Computed values

At the HSE level, K2HfI6 [Fm-3m] shows a calculated smallest direct gap of 2.91 eV. According to r2SCAN+U, triclinic Cu$_2$Mg$_3$Co$_5$O$_{10}$ [P$\bar{1}$, No. 2] has a calculated smallest direct gap of 0.52 eV. At the HSE level, monoclinic LaSbSiO$_6$ [P2$_1$/m, No. 11] shows a calculated smallest direct gap of 4.58 eV. According to GGA-PBE, rhombohedral Na$_2$Mn$_3$Cl$_8$ [R$\bar{3}$m, No. 166] has a calculated smallest direct gap of 2.30 eV. At the HSE level, orthorhombic RbPbSb [Pnma, No. 62] shows a calculated smallest direct gap of 0.68 eV. According to HSE, rhombohedral Ca$_2$Zn$_2$P$_2$Te [R3m, No. 160] has a calculated smallest direct gap of 1.44 eV. According to GGA-PBE, triclinic Ga$_2$P$_3$O$_9$F$_3$ [P1, No. 1] has a calculated smallest direct gap of 4.53 eV. According to HSE, monoclinic Hg$_4$CdO$_5$ [C2, No. 5] has a calculated smallest direct gap of 1.45 eV. According to HSE, tetragonal sodium oxide [P4/nmm, No. 129] has a calculated smallest direct gap of 3.25 eV. At the HSE level, monoclinic barium lanthanum indate [P2$_1$, No. 4] shows a calculated smallest direct gap of 4.24 eV. According to r2SCANh, Sr2LuTaO6 [I4/m] has a calculated smallest direct gap of 5.19 eV and a density of 7.58 g/cm3. According to HSE, KAu3S2 [P-3m1] has a calculated smallest direct gap of 2.59 eV.